formula  symmetry  method  remark  highest phonon wavenumber at q = 0 (without LO–TO splitting) [cm^-1]
orthorhombic CaFeOSe  Pnma, #62  r2SCAN meta-GGA  without LO-TO splitting  587
orthorhombic Ca3Zr2O7  Cmcm, #63  PBE0  without LO-TO splitting  797
tetragonal MgCdSn2P4  I-4, #82  HSEsol  without LO-TO splitting  373
orthorhombic InAl2N3  Cmc2_1, #36  r2SCAN meta-GGA  without LO-TO splitting  724
tetragonal TlGaTe2  I4/mcm, #140  r2SCAN meta-GGA  without LO-TO splitting  225
tetragonal spinel Mn2TiO4  -  r²SCAN+U  without LO-TO splitting  677
orthorhombic Ag2S3  Fdd2, #43  HSEsol  without LO-TO splitting  489
monoclinic Ag2CdGeSe4  Pc, #7  r²SCAN+rVV10  without LO-TO splitting  276